Computed values

crystal & space group & system & functional & remark & result \\
\hline
BaPb$_3$ & R$\bar{3}$m & (0001) surface plane, 14.2 Å slab & optB88-vdW & - & density of states within about 0.2 eV of the Fermi level 0.527 states/eV per atom \\
Ba$_2$CuZn & P6$_3$/mmc & - & GAM & - & density of states within about 0.4 eV of the Fermi level 0.871 states/eV per atom \\
Rb2IrO2F4 & C2/m & (110) surface, 10.3 Å film & r2SCAN & - & mean distance to the nearest neighbour 2.109 Å; distance between the film's outermost nuclei 8.505 Å; shortest distance between two atoms 1.777 Å \\
V$_{12}$CuGe$_3$ & Pmmm & neutral vanadium-site vacancy (v$_\text{V}$) (site 5 of 5), 32-atom simulation cell, with respect to the elemental phases & r2SCAN & - & defect formation energy 2.12 eV \\
hexagonal WSi2 & P6222 & Sc substituting for W, 1 in 9 & r2SCAN & - & lattice constant a 4.646 Å; lattice constant c 6.540 Å; mean distance from the doped site to its 10 nearest neighbours 2.651 Å; change in volume per atom 1.725 % \\
La2AgCu3Al4 & P-4m2 & neutral Al vacancy (site 3 of 3), 30-atom cell, from the pure elements & r2SCAN+SOC & doubtful: it includes the strain energy of another functional's geometry & defect formation energy 1.56 eV \\
NbMo$_3$Al$_2$C$_2$ & P3m1 & Si-on-Al substitution (SiAl) (next to 6 Al, 3 Mo and 3 Nb), 1/8 substitution & r2SCAN & - & lattice constant a 3.039 Å; lattice constant c 13.46 Å; mean distance from the doped site to its 12 nearest neighbours 2.889 Å; change in volume per atom -0.725 % \\
Zr$_6$MnSn$_2$ & P$\bar{6}$2m & neutral Zr-site vacancy (VZr) (14-fold site), 27-atom simulation cell, with respect to the elemental phases & HSE06 & doubtful: it includes the strain energy of another functional's geometry & defect formation energy 2.95 eV \\